Q: What does rev-vdW-DF2 give for the reaction Ir(MeCp)(chd)* → Ir(cyclo[CH2CHCHCHCHCH])(MeCp)* + H* on Ir(211) precovered with 7.7 O per nm² (1.82 nm² cell, chd: 1,3-cyclohexadiene) (remark: this method missed its lab check on clean surfaces' barriers; the barrier may be far too high, as the path may not begin at the reactant's lowest pose; it binds differently on the clean surface; the clean surface's value is doubtful)?
A: The E_TS(covered) − E_TS(clean), both relative to the gas phase is 2.76 eV.

Task: estimate the optB88-vdW//rev-vdW-DF2 result for the reaction H2O2* → OOH* + H* on Rh(111) precovered with 11.9 O per nm² (1.01 nm² cell) (remark: the same calculation in rev-vdW-DF2 missed its lab check on clean surfaces' barriers; the clean surface's value is doubtful).
Answer: E_TS(covered) − E_TS(clean), both relative to the gas phase 0.63 eV